First-principles data

MoNi4P (space group C2/m); r²SCAN; mass per unit volume: 8.81 g cm⁻³; energy relative to competing phases: 68 meV per atom; Fermi-level density of states: 0.77 per eV per atom
Mn3S4 (space group Cmmm); r2SCAN+rVV10; formation energy from the elements: -0.96 eV per atom